Q: What does r²SCAN give for the (100) facet of CrTe2 (space group Pa-3)?
A: The vacuum work function is 4.81 eV.

Task: estimate the r²SCAN result for the (111) facet of Ce3HfO8 (space group Pm-3m).
Answer: valence band maximum below the vacuum level 6.52 eV

Task: estimate the r²SCAN result for Ba2CrNb4O9 (space group Pmmm).
Answer: rigidity modulus 115 GPa and tensile modulus 287 GPa

Task: estimate the r²SCAN result for Pr3Ni4As4 (space group Immm).
Answer: formation enthalpy -1.02 eV atom⁻¹

Q: What does r²SCAN give for cubic In2Ge2O7?
A: The rigidity modulus is 98 GPa and the tensile modulus is 257 GPa.

Q: What does r²SCAN give for Cu5RuO4 (space group Pmmm)?
A: The calculated energy gap is 0.00 eV.

Task: estimate the r²SCAN+U result for PaMo3O10 (space group P6mm).
Answer: net magnetic moment μ 0.21 μB per atom

Q: What does HSE06 give for Mn2VI6 (space group Pnnm)?
A: The HSE06 mean altermagnetic band splitting is 0.038 eV.

Q: What does r²SCAN give for Sc2Ge5 (space group Imma)?
A: The net magnetic moment μ is 0.00 μB per atom.

Task: estimate the r²SCAN result for half-Heusler NbRuSb.
Answer: relative total energy ΔE of the ZrBeSi-type polymorph 363 meV atom⁻¹

Q: What does PBEsol give for YMn2AlC (space group Cmcm)?
A: The bulk modulus is 138 GPa.

Q: What does r²SCAN give for Nb4Tc2O15 (space group C2/c)?
A: The formation enthalpy is -2.42 eV atom⁻¹.

Q: What does r²SCAN give for CrFeNi2 (space group C2/m)?
A: The calculated density is 8.13 g/cm3, the signed distance to the hull of all other phases (positive above) is 84 meV atom⁻¹, the cohesion energy is 4.37 eV atom⁻¹ and the density of states at the Fermi energy is 0.45 per eV per atom.

Task: estimate the r²SCAN result for Ba2PtSiO6 (space group Fddd).
Answer: calculated density 6.57 g/cm3, signed distance to the hull of all other phases (positive above) 86 meV atom⁻¹ and cohesion energy 5.55 eV atom⁻¹

Task: estimate the r²SCAN+rVV10 result for HgNiSe2 (space group I2_12_12_1).
Answer: average volume per atom 23.5 Å³/atom

Q: What does r²SCAN give for the (110) facet of Hf5Zn4 (space group I4/mmm)?
A: The surface energy per unit area is 1.98 J/m².